Simulation summary

Cu6AlGe (P4/mmm) by WC (remark: doubtful: it includes the strain energy of another functional's geometry) => excess enthalpy over a mechanical mixture of Pm-3m Cu3Ge and Pm-3m Cu3Al 4.216 meV/atom
SrRhO6At (P312) by r2SCAN meta-GGA => length of lattice vector a 5.354 Å, c 5.380 Å
monoclinic Ba2GeNAs (P21/m, #11), neutral point defect V_{As}, 40-atom supercell, elemental reference states by PET-OMAD-S (machine-learned potential) => formation energy 1.67 eV
monoclinic Ti7CuAl6 (P2/m, #10), neutral point defect V_{Ti} (site 2 of 4), 28-atom supercell, elemental reference states by r2SCAN meta-GGA => formation energy 2.04 eV
Ti4RuNi3Si4 (Pm), Bi substituting for Si (site 4 of 4), 1 in 8 by PET-OMAD-S (machine-learned potential) => energy of substitution 2.61 eV
monoclinic Ba2BiSbO6, (010) surface, 12.0 Å thick film by BEEF-vdW => ionisation energy 5.39 eV
tetragonal Ga3Al3P4As2 (P-4m2, #115), point defect Hg_{Ga} (next to 4 As), 1 out of 12 by BEEF-vdW => computed width of the largest electronic gap close to EF 0.992 eV, computed electronic gap between occupied and empty levels 0.000 eV
tetragonal Sn6Ge2Te3Se5 (I4/mmm, #139) by r2SCAN meta-GGA => enthalpy of formation -0.25 eV per atom
tetragonal NbPt3 (I4/mmm, #139) by r2SCAN meta-GGA => length of lattice vector a 3.939 Å, c 8.061 Å
monoclinic In6N2AsPSb2 (Cm, #8) by PET-OMAD-S (machine-learned potential) => G_VRH 16.72 GPa, VRH Young's modulus 45.84 GPa, highest phonon frequency at q = 0 for the cell used in the calculation 472.8 cm^-1, excess enthalpy over a mechanical mixture of P3m1 In3NAsSb and P3m1 In3NPSb 0.404 meV/atom, Poisson's ratio (Voigt–Reuss–Hill average) 0.371, longitudinal sound velocity vl (polycrystalline) 3.708 km s⁻¹
orthorhombic Au2InSn (Pmmn, #59), (100) surface, 6.4 Å thick film by r2SCAN+SOC => E_vac − EF 4.36 eV
tetragonal ZrRuPdGa (I-4m2, #119) by r2SCAN+rVV10 => density of states N(E) averaged over approximately EF ± 0.4 eV 0.314 states/eV per atom
tetragonal Mg2SnSiP4 (I-4, #82), (100) surface, 14.5 Å thick film by N12-SX => E_vac − E_CBM 3.40 eV
Ba6ZrS8 (Fm-3m), neutral S vacancy (5-fold site), 30-atom cell by HSE06 hybrid DFT (remark: doubtful: the moment doesn't fit the electron count, so bands are partly filled on this k-mesh) => computed width of the largest electronic gap close to EF 2.025 eV, computed electronic gap between occupied and empty levels 0.000 eV, net spin magnetic moment per cell 1.5 μ_B, largest atomic spin magnetic moment 0.126 μ_B
HfPt4Se10 (P-3m1), neutral Se vacancy (site 3 of 5), 45-atom cell, from the pure elements by PET-MAD-S 1.6 (machine-learned potential) (remark: doubtful: it includes the strain energy of another functional's geometry) => formation energy 1.97 eV
cubic In3Se4 (Fd-3m, #227) by DFT-LDA => density of states N(E) averaged over approximately EF ± 0.4 eV 0.307 states/eV per atom